Calculated properties

[r2SCAN] Mg2Pd4Au3 in C2/m: Im ε_inter at ħω = 3 eV = 9.8, Im ε_inter at ħω = 5 eV = 4.9
[r2SCAN] La6Mg23As in Fm-3m: Im ε_inter at ħω = 3 eV = 10, Im ε_inter at ħω = 5 eV = 3.3
[r2SCAN] ScMg4Pt15 in P4/mmm: Im ε_inter at ħω = 3 eV = 14, Im ε_inter at ħω = 5 eV = 6.3
[r2SCAN] LaNi2SnAs in P4/nmm: Im ε_inter at ħω = 0.5 eV = 41, Im ε_inter at ħω = 0.75 eV = 38, Im ε_inter at ħω = 1 eV = 32, Im ε_inter at ħω = 1.25 eV = 22, Im ε_inter at ħω = 1.5 eV = 18, Im ε_inter at ħω = 2 eV = 15
[r2SCAN+rVV10] CuSbSe3 in Cmc21: Im ε_inter at ħω = 0.5 eV = 44, Im ε_inter at ħω = 0.75 eV = 28, Im ε_inter at ħω = 1 eV = 21, Im ε_inter at ħω = 1.25 eV = 14, Im ε_inter at ħω = 1.5 eV = 10, Im ε_inter at ħω = 2 eV = 7.3
[r2SCAN] Pr21Fe8C12Bi7 in Fm-3m: Im ε_inter at ħω = 0.5 eV = 34, Im ε_inter at ħω = 0.75 eV = 24, Im ε_inter at ħω = 1 eV = 23, Im ε_inter at ħω = 1.25 eV = 17, Im ε_inter at ħω = 1.5 eV = 16, Im ε_inter at ħω = 2 eV = 12
[r2SCAN] Y2ZnIn3 in Fmmm: Im ε_inter at ħω = 0.5 eV = 29, Im ε_inter at ħω = 0.75 eV = 24, Im ε_inter at ħω = 1 eV = 21, Im ε_inter at ħω = 1.25 eV = 22, Im ε_inter at ħω = 1.5 eV = 19, Im ε_inter at ħω = 2 eV = 23
[r2SCAN] Sr4GeSi3 in Pmm2: Im ε_inter at ħω = 3 eV = 12, Im ε_inter at ħω = 5 eV = 6.2
[r2SCAN] NiRu3As6P2 in P2/m: Im ε_inter at ħω = 0.5 eV = 13, Im ε_inter at ħω = 0.75 eV = 12, Im ε_inter at ħω = 1 eV = 7.5, Im ε_inter at ħω = 1.25 eV = 7.8, Im ε_inter at ħω = 1.5 eV = 10, Im ε_inter at ħω = 2 eV = 13
[r2SCAN] LaFeAl5 in P4/mmm: Im ε_inter at ħω = 0.5 eV = 58, Im ε_inter at ħω = 0.75 eV = 46, Im ε_inter at ħω = 1 eV = 36, Im ε_inter at ħω = 1.25 eV = 36, Im ε_inter at ħω = 1.5 eV = 30, Im ε_inter at ħω = 2 eV = 27
[r2SCAN+rVV10] Ba2MgPd3Sb4 in P-4m2: Im ε_inter at ħω = 0.5 eV = 63, Im ε_inter at ħω = 0.75 eV = 31, Im ε_inter at ħω = 1 eV = 22, Im ε_inter at ħω = 1.25 eV = 13, Im ε_inter at ħω = 1.5 eV = 7.7, Im ε_inter at ħω = 2 eV = 5.6
[r2SCAN+rVV10] ScHf2Te4 in C2/m: Im ε_inter at ħω = 3 eV = 8.4, Im ε_inter at ħω = 5 eV = 9.5
[r2SCAN] Sc2CuAl in P4/mmm: Im ε_inter at ħω = 0.5 eV = 28, Im ε_inter at ħω = 0.75 eV = 24, Im ε_inter at ħω = 1 eV = 19, Im ε_inter at ħω = 1.25 eV = 20, Im ε_inter at ħω = 1.5 eV = 21, Im ε_inter at ħω = 2 eV = 20
[r2SCAN] SrCoC in P21/c: Im ε_inter at ħω = 0.5 eV = 28, Im ε_inter at ħω = 0.75 eV = 23, Im ε_inter at ħω = 1 eV = 23, Im ε_inter at ħω = 1.25 eV = 27, Im ε_inter at ħω = 1.5 eV = 15, Im ε_inter at ħω = 2 eV = 14
[r2SCAN] Zr3NiO in Cmcm: Im ε_inter at ħω = 3 eV = 14, Im ε_inter at ħω = 5 eV = 8.8
[r2SCAN] Pd4Pt4Ga in I4/mmm: Im ε_inter at ħω = 0.5 eV = 129, Im ε_inter at ħω = 0.75 eV = 72, Im ε_inter at ħω = 1 eV = 50, Im ε_inter at ħω = 1.25 eV = 35, Im ε_inter at ħω = 1.5 eV = 26, Im ε_inter at ħω = 2 eV = 17